DFT results

crystal, symmetry, case, method, result
tetragonal AuNi5Te8, "I-4m2, #119", "neutral tellurium monovacancy (V(Te)) (next to 1 Au and 3 Ni), simulation box of 28 atoms", TASK, DOS within ~0.4 eV of E_F 0.557 states/eV per atom
312 MAX phase Hf3C2Sn, -, "neutral boron in an interstitial position (B(i)), simulation box of 36 atoms", GGA-PBEsol, DOS within ~0.4 eV of E_F 0.291 states/eV per atom
orthorhombic Ca2Pd3AgSb4, "C222, #21", "zinc atom occupying a palladium lattice site (Zn(Pd)) (5-fold site), sublattice concentration 1/9", BEEF-vdW, DOS within ~0.4 eV of E_F 0.388 states/eV per atom
trigonal Sr3TaAl2O9, "P-3m1, #164", "hafnium atom occupying a strontium lattice site (Hf(Sr)) (site 2 of 2), sublattice concentration 1/9", TM, DOS within ~0.4 eV of E_F 0.289 states/eV per atom
trigonal Nb2Mo6C3N5, "P3m1, #156", -, vdW-DF3-opt1, DOS within ~0.4 eV of E_F 0.337 states/eV per atom
orthorhombic TaB, "Cmcm, #63", -, optB86b-vdW, DOS within ~0.4 eV of E_F 0.212 states/eV per atom
hexagonal Y2CuAs2, "P63/mmc, #194", -, r2SCAN+SOC, DOS within ~0.4 eV of E_F 0.302 states/eV per atom
PtV2S6, -, sheet, optB86b-vdW, DOS within ~0.4 eV of E_F 0.236 states/eV per atom
BaIr2BAs, I4mm, "Ge substituting for As, 1 in 5", AM05, DOS within ~0.4 eV of E_F 0.367 states/eV per atom
Fe2Ni3Pt4, Fmm2, -, r2SCAN meta-GGA, DOS within ~0.4 eV of E_F 0.648 states/eV per atom; spin polarization near the Fermi level -50.85 %; max. atomic spin moment m_s 3.282 μ_B
trigonal Ti2Pd3In, "P-3m1, #164", "zinc atom occupying a palladium lattice site (Zn(Pd)) (next to 1 In, 6 Pd and 7 Ti), sublattice concentration 1/18", HSE06 hybrid DFT, DOS within ~0.4 eV of E_F 0.548 states/eV per atom
orthorhombic MnRhSi, "Pnma, #62", "nickel atom occupying a rhodium lattice site (Ni(Rh)), 25% Ni substitution", HSE06 hybrid DFT, DOS within ~0.4 eV of E_F 0.243 states/eV per atom; spin polarization near the Fermi level -24.09 %; net spin magnetization integrated over the cell 15.08 μ_B; max. atomic spin moment m_s 3.944 μ_B
orthorhombic MgSc3Pt2, "Pmc21, #26", "neutral platinum on the magnesium site (Pt(Mg)), simulation box of 24 atoms", MS-PBEl, DOS within ~0.4 eV of E_F 0.756 states/eV per atom
hexagonal Ti6PtGe2, "P-62m, #189", -, r2SCAN+rVV10, DOS within ~0.4 eV of E_F 0.924 states/eV per atom
tetragonal TaZnAl2, "P4/mmm, #123", "neutral tantalum monovacancy (V(Ta)), simulation box of 32 atoms", r2SCAN meta-GGA, DOS within ~0.4 eV of E_F 0.285 states/eV per atom
tetragonal RbO8, "P4/mmm, #123", "neutral hydrogen in an interstitial position (H(i)), simulation box of 36 atoms", HSE06+D3(BJ), DOS within ~0.4 eV of E_F 0.355 states/eV per atom
CaNi3O4, Pm-3n, "neutral Ca vacancy, 32-atom cell", r2SCAN+rVV10, DOS within ~0.4 eV of E_F 0.265 states/eV per atom; spin polarization near the Fermi level -21.01 %; net spin magnetization integrated over the cell 3.021 μ_B; max. atomic spin moment m_s 0.298 μ_B
orthorhombic MnAl6, -, "silicon atom occupying an aluminum lattice site (Si(Al)) (site 1 of 3), sublattice concentration 1/36", GGA-PBEsol, DOS within ~0.4 eV of E_F 0.323 states/eV per atom
monoclinic Y6In5Ga, "C2/m, #12", "neutral yttrium on the indium site (Y(In)) (site 2 of 3), simulation box of 36 atoms", r2SCAN+SOC, DOS within ~0.4 eV of E_F 0.654 states/eV per atom
monoclinic Ru2RhCo3Al6, "Pm, #6", -, r2SCAN+rVV10, DOS within ~0.4 eV of E_F 0.328 states/eV per atom
hexagonal Mg6Y2Zr, "P6/mmm, #191", "neutral zirconium on the yttrium site (Zr(Y)), simulation box of 27 atoms", HSE06 hybrid DFT, DOS within ~0.4 eV of E_F 0.692 states/eV per atom
tetragonal ScZrS, "P4/nmm, #129", "molybdenum atom occupying a scandium lattice site (Mo(Sc)), sublattice concentration 1/8", r2SCAN meta-GGA, DOS within ~0.4 eV of E_F 0.753 states/eV per atom
tetragonal La4Sb3Bi, "I4/mmm, #139", "tellurium atom occupying an antimony lattice site (Te(Sb)) (site 2 of 2), sublattice concentration 1/12", WC, DOS within ~0.4 eV of E_F 0.204 states/eV per atom
tetragonal SrPdSb, "I41md, #109", "sodium atom occupying a strontium lattice site (Na(Sr)), sublattice concentration 1/10", GGA-PBEsol, DOS within ~0.4 eV of E_F 0.463 states/eV per atom
Co2Si, Pnma, -, optB86b-vdW, DOS within ~0.4 eV of E_F 0.979 states/eV per atom; spin polarization near the Fermi level -3.32 %; max. atomic spin moment m_s 0.285 μ_B
trigonal Ta4V2C3, "P3m1, #156", "niobium atom occupying a tantalum lattice site (Nb(Ta)) (site 3 of 4), sublattice concentration 1/16", GGA-PBEsol, DOS within ~0.4 eV of E_F 0.440 states/eV per atom
CoRe2O8, P-3m1, -, OFR2, DOS within ~0.4 eV of E_F 0.233 states/eV per atom; spin polarization near the Fermi level -99.88 %; max. atomic spin moment m_s 2.588 μ_B
hexagonal Sc3Cu4Si2, "P-62m, #189", -, rev-vdW-DF2, DOS within ~0.4 eV of E_F 0.541 states/eV per atom
rhombohedral ordered YAs0.5Sb0.5, "R-3m, #166", -, r2SCAN meta-GGA, DOS within ~0.4 eV of E_F 0.121 states/eV per atom
1T'-TaTe2, -, "lanthanum atom occupying a tantalum lattice site (La(Ta)) (site 1 of 2), sublattice concentration 1/9", HISS, DOS within ~0.4 eV of E_F 0.371 states/eV per atom
cubic YSc3Al4, "Im-3m, #229", -, MN15-L, DOS within ~0.4 eV of E_F 0.384 states/eV per atom
tetragonal Pd2CuIn3, "P4/mmm, #123", -, r2SCAN meta-GGA, DOS within ~0.4 eV of E_F 0.283 states/eV per atom